[r²SCAN+rVV10//rev-vdW-DF2] amidinate-to-amidine conversion on Cu(111) (iPr-amd* + H2O* → HiPr-amd* + OH*), HiPr-amd: N,N'-diisopropylacetamidine, iPr-amd: N,N'-diisopropylacetamidinate (remark: not checked against measurements): reaction energy relative to isolated adsorbed species, without coadsorbate interactions = -0.24 eV
[B2GP-PLYP-D3(BJ)//ωB97X-D3(BJ)] electron-induced dipolar dissociation of gaseous WOBr3 into Br⁻ and WOBr2⁺ (remark: not checked against measurements): thermodynamic threshold energy at 0 K = 8.45 eV
[LC-ωPBE-D3(BJ)/SMD//B3LYP-D4 with no outer waters] aqueous conversion of [VOF2(OH)(H2O)2] (distorted octahedral, singlet) to [VOF2(OH)(H2O)] (square pyramidal, singlet), balanced by liquid water (remark: not checked against measurements): standard Gibbs energy difference (products − reactants) at 25 °C = -4.9 kJ/mol
[PBEsol + Landauer transport] Ti on the Sc site at the Σ5 (310)[001] symmetric tilt grain boundary of L1_2 Al3Sc, 1.89 solute atoms per nm² (remark: the same calculation in r2SCAN missed its lab check on pure metals' clean boundaries; may not be converged): change in specific resistance relative to the clean grain boundary = -0.050 fΩ m², areal resistance = 1.71 fΩ m², electron reflection coefficient R (mean) = 49.8 %, ballistic Landauer conductance per unit area = 0.2914 ×10¹⁵ S/m²
[r²SCAN] N dangling bond (backed by three Ga) with added H near the interface of SiO2 on the polar faces of GaN, 1.1 Å into the GaN from interface 2, the N face, (000-1), of GaN against SiO2 (remark: one site in one model; this method missed its lab check): N-H bond length, charge state 0 = 1.019 Å, harmonic N-H stretch wavenumber, charge state 0 = 3433 cm^-1, anharmonic ν(N-H), q = 0 = 3270 cm^-1, harmonic N–deuterium stretch wavenumber, q = 0 = 2508 cm^-1, anharmonic N-D stretch wavenumber at charge state 0 = 2421 cm^-1
[PBE0-D3(BJ)] gaseous GaMe2(tBu): minimum Ga-C distance from the central atom to a ligand = 1.968 Å, maximum Ga-C distance between the central atom and its ligands = 1.995 Å, IAO atomic charge at the Ga center = 0.89 e, central-atom Ga charge from Bader charge analysis = 1.30 e
[transition-state theory on optB88-vdW//r²SCAN+rVV10] bare Mo(110), H2O adsorbed on a full inhibitor layer of (dimethylamino)trimethylsilane (bound by SiMe3(NMe2) → SiC5H14N* + ½ H2; 2.0 per nm²), 1.54 nm² cell, gas at 10 Pa (remark: r2SCAN+rVV10 missed its lab check on layers' densities and losses; includes a rearrangement of the surface): common logarithm of the fraction of sites occupied by the intact molecule at equilibrium at 250 °C, disregarding reactions = -8.8
[rev-vdW-DF2//r²SCAN+rVV10] clean rutile TiO2(110) surface, ligand transfer O* + SOCl2 → O-SOCl* + Cl*, which hands Cl to a top Ti atom (originally bonded to 5 O), 1.15 nm² cell (remark: not checked against measurements; sensitive to the slab's thickness): pre-reaction adsorption energy, negative for a bound state = -0.84 eV, ΔE from the separated reactants to the product = -1.72 eV
[RPBE//rev-vdW-DF2] reaction Al(CH3)(Cp)* → Al(Cp)* + CH3* on Al/Ir-terminated IrAl(110) (remark: this method puts whole depositions too far uphill): reaction energy relative to isolated adsorbed species, without coadsorbate interactions = -0.06 eV
[LC-ωPBE-D3(BJ)/SMD//B3LYP-D4 with no outer waters] reaction of [NbO(OH)3(H2O)2] with C2H5NO2 in water to give [NbO(C2H4NO2)(OH)2(H2O)] and 2 H2O, ligand, in any protonation state: glycinate (remark: not checked against measurements, and ωB97M-V/SMD's mean absolute error on binding constants is 8.1 log units): logarithmic equilibrium constant log K at 25 °C = 8.0
[r²SCAN] InGaZnO4 (R3m) with Ti on 11.1% of the Zn sites (1.4×10²¹ cm⁻³), crystal with Ga and Zn in separate layers, periodic array of neutral dopants, at the undoped r2SCAN lattice, no spin-orbit coupling (remark: not checked against measurements; dopant states pin the Fermi level, so the carrier count is an estimate): Fermi energy measured from the bottom of the conduction band for rigid filling of the undoped host bands with as many electrons = 1.448 eV, g(E_F) of the undoped host in the rigid-band model at equal electron concentration = 2.3e+21 per eV per cm³
[ωB97M-V//ωB97X-D3(BJ)] gas-phase reaction Hf(CH3O)3Cp + SiH(NH2)3 → HfH(CH3O)2Cp + Si(NH2)3(OCH3), second reactant: a molecular model of a hydride on nitride; surface modeled: silicon nitride (remark: not checked against measurements; the saddle lies below the separated products; another of the model's groups binds in the highest saddle, which may lie too low): Δ‡H at 298 K (singlet PES, referenced to separated reactants) = -10.7 kJ/mol
[HSE06 (relaxed in HSE06)] self-trapped holes (a peroxide at charge +2) in amorphous In-Ga-Zn oxide (In:Ga:Zn = 1:3:6), on atoms within a few Å of an O site at the top of the valence band, originally bonded to Ga at 1.86 Å, Zn at 1.92 Å, In at 2.11 Å (remark: a learned potential made the glass; not checked against measurements, and a related check on crystals missed; one site in one model): transition level (2+/0) below E_c = 2.16 eV, transition level (2+/0) above E_v = 0.54 eV
[transition-state theory on r²SCAN+rVV10] amorphous SiO2 with 4.1×10¹⁴ OH/cm², reaction OH* + Hhfac → hfac* + H2O (Hhfac = hexafluoroacetylacetone (enol)), 1.45 nm² cell, gas at 10 Pa (remark: this method missed its lab check on sticking probabilities; one patch of a glass that a learned potential made; the slab has a lower form): activation energy of the reaction from the adsorbed state, from the local Arrhenius slope at 250 °C = 1.05 eV, base-10 logarithm of the Arrhenius A factor for reaction from the adsorbed precursor state in s⁻¹ at 250 °C = 10.7, log10 of the rate constant from the adsorbed state in s⁻¹ at 250 °C = 0.6, log10 of the reverse rate constant in s⁻¹ at 250 °C = 4.8, decadic logarithm of the reaction probability per incident molecule at 250 °C = -9.9
[transition-state theory on HSE06-D3(BJ)//r²SCAN+rVV10] H-covered Si(110) surface, apart from the reacting sites, reaction Si2H6(g) → SiH3* + SiH3* (dissociative adsorption) at two bonded surface atoms (bare Si and bare Si), 1.25 nm² cell (remark: r2SCAN+rVV10 missed its lab check on barriers): log10[k(800 °C)/s⁻¹], starting from the adsorbed state = 10.8, log10[k(1000 °C)/s⁻¹], starting from the adsorbed state = 11.0
[harmonic transition-state theory on optB88-vdW//rev-vdW-DF2] C6H6* → cyclo[CCHCHCHCHCH]* + H* on the Rh(111) surface (remark: the same calculation in rev-vdW-DF2 missed its lab check on barriers): log₁₀ of the forward rate constant k_f (s⁻¹) at 200 °C = 2.1, log₁₀ of the forward rate constant k_f (s⁻¹) at 300 °C = 4.1, log₁₀ of the forward rate constant k_f (s⁻¹) at 400 °C = 5.5, log10 of the reverse rate coefficient in s⁻¹ per surface site at 300 °C, for unit coverages of the reacting species = 8.9, log10 of the fraction of gas-phase collisions with the surface that lead to reaction at 300 °C = 0.0
[r²SCAN] Ir (Fm-3m), unsupported (110) film with a thickness of 1.09 nm, made, 8 atomic layers, with 9.5 F atoms/nm² adsorbed in an ordered layer on the top face (remark: magnetic here, unlike the bulk, perhaps spuriously): F height above the topmost atom of the film = 1.70 Å, d_min(F_ads–Ir) = 1.90 Å
[rev-vdW-DF2 on r²SCAN+rVV10 geometries] amorphous sp²-bonded BN, one He atom, at one cell's bottleneck, in a ring of 6 B and 6 N atoms, centred 1.81 Å from the nearest atom of the undisturbed glass, closest contact He to N 2.02 Å (remark: not checked against measurements; the glass is a bond-switching model): E_TS − E_gas for permeation (TS: highest point of the easiest path through the glass, gas: free-gas reference state) = 1.65 eV, activation energy for diffusion, from the most stable site to the top of the easiest path through the glass = 1.71 eV
[transition-state theory on r²SCAN+rVV10] Si28B6P4O75 glass (a borophosphosilicate with Si, B and P in the atomic proportions 14:3:2), one HF molecule, at one cell's bottleneck, in a ring of 5 Si, 1 B, 1 P and 7 O atoms, centred 2.23 Å from the nearest atom of the undisturbed glass, closest contact H to O 1.66 Å (remark: not checked against measurements; the glass is a bond-switching model; for the intact gas, which may also react with the glass; uncertain by an order of magnitude or more; a real film may be far more permeable): decadic logarithm of the gas permeability coefficient in mol·m⁻¹·s⁻¹·Pa⁻¹ for that cell at infinite dilution and 200 °C = -14.0, decadic logarithm of the gas permeability coefficient in mol·m⁻¹·s⁻¹·Pa⁻¹ for that cell at infinite dilution and 400 °C = -14.3, decadic logarithm of the gas permeability coefficient in mol·m⁻¹·s⁻¹·Pa⁻¹ for that cell at infinite dilution and 900 °C = -14.5
[ωB97M-V//PBE0-D3(BJ)] gas-phase reaction TaCl5 + H2S → TaCl4(SH) + HCl (remark: not checked against measurements): enthalpy of reaction at 298 K = 25.9 kJ/mol, reaction Gibbs free energy at 298 K and 1 bar = 25 kJ/mol, reaction Gibbs free energy at 500 K and 1 bar = 24 kJ/mol, reaction Gibbs free energy at 700 K and 1 bar = 23 kJ/mol
[ωB97X-D3(BJ) (ωB97X-V for some structures)] the gas-phase reaction RuO4 + SiH3NHSiH3 → RuO3(N(SiH3)2)(OH), second reactant: a molecular model of an imide bridge; surface modeled: silicon nitride (remark: a species has a lower, rearranged form): reaction entropy change ΔS at 298 K and a pressure of 1 bar = -166.1 J/(mol K), zero-point energy difference (products minus reactants) = 5.0 kJ/mol
[r²SCAN-D4//ωB97X-D3(BJ)] gas-phase ion-pair formation e⁻ + MgCl(OEt) → Mg(OEt)⁺ + Cl⁻ + e⁻ (remark: not checked against measurements): thermodynamic threshold energy at 0 K = 8.49 eV
[scalar-relativistic MP2] Ru + Pd system (two neutral atoms in free space), lowest electronic state found, head-on collision, by centre-of-mass energy (remark: not checked against measurements; less sure, as one determinant describes the pair poorly): turning-point distance for a collision energy of 1 eV = 1.841 Å, turning-point distance for a collision energy of 3 eV = 1.743 Å, turning-point distance for a collision energy of 10 eV = 1.570 Å
[r²SCAN] amorphous In-Ga-Zn oxide (In:Ga:Zn = 4:1:1), O atom (of a hydroxyl; neighbours Zn at 1.99 Å (which has 5 O), Ga at 2.07 Å (5 O), In at 2.24 Å (6 O); H at 1.025 Å; 1.03 Å from the defect) at interstitial H (charge +1; as a hydroxyl; nearest metals Zn at 2.3 Å, In at 2.6 Å, Ga at 2.7 Å, In at 2.7 Å and In at 2.9 Å) (remark: such values missed their lab check; a learned potential made the glass; includes a lasting rearrangement of the glass): nuclear quadrupole coupling constant C_Q of ¹⁷O = -2.88 MHz, quadrupole asymmetry parameter η = 0.74
[r²SCAN-D4//ωB97X-D3(BJ)] dissociative attachment process e + MoBr(CO) → Br + Mo(CO)⁻ in the gas phase (remark: not checked against measurements; a ground state's spin is unsure): thermodynamic threshold energy at 0 K = 3.46 eV
[ωB97M-V//ωB97X-D3(BJ)] gas-phase dissociation ZnMe(OAc)⁻ → Zn(OAc) + CH3⁻ (remark: not checked against measurements; the ion is at best metastable): dissociation energy (T = 0 K) = 3.07 eV
[PBE0-D3(BJ)] gaseous [ZnMeCl]2: dipole moment = 0.01 D, HOMO energy level = -7.71 eV, calculated HOMO-LUMO separation = 6.91 eV, zero-point vibrational energy = 194.1 kJ/mol, standard molar entropy at 298 K = 463 J/(mol K), strongest IR band position (harmonic) = 265 cm^-1
[optB88-vdW//r²SCAN+rVV10] AlN(0001) with 3/4 ML NH2 and 1/4 ML NH3 on the top-layer Al atoms, reaction N-H* + MoOF4 → N-MoOF3* + HF, 1.00 nm² cell (remark: r2SCAN+rVV10 missed its lab check on barriers; an unconfirmed saddle; other bonds change too; the polar slab has an unscreened field; the saddle may be that of another motion): TS energy relative to separated reactants = -0.36 eV
[B2GP-PLYP-D3(BJ)//ωB97X-D3(BJ)] dissociative attachment process e + SiHClI → Cl + SiHI⁻ in the gas phase (remark: not checked against measurements): thermodynamic threshold energy at 0 K = 1.89 eV
[rev-vdW-DF2 with spin-orbit coupling] AbC/AcB structure of antiparallel (AP) bilayer ZrSe2, under a vertical pressure of 8 GPa, sites lettered from the bottom, anions in capitals (remark: not checked against measurements): ΔV (electrostatic potential averaged over atomic sites, top layer − bottom layer) = 58.7 mV
[PBE0-D3(BJ)//ωB97X-D3(BJ)] gas-phase dissociative ionization e⁻ + Ru(Me-amd)(CO) → Ru(CO) + Me-amd⁺ (rearranged) + 2 e⁻, Me-amd: N,N'-dimethylacetamidinato (remark: not checked against measurements): thermodynamic threshold energy at 0 K = 11.56 eV
[r²SCAN-D4//ωB97X-D3(BJ)] gaseous LaI2(OH), name: hydroxodiiodolanthanum (remark: not checked against measurements): first vertical ionization energy = 8.70 eV, adiabatic ionisation energy to the rearranged cation = 8.14 eV, adiabatic electron affinity = 1.34 eV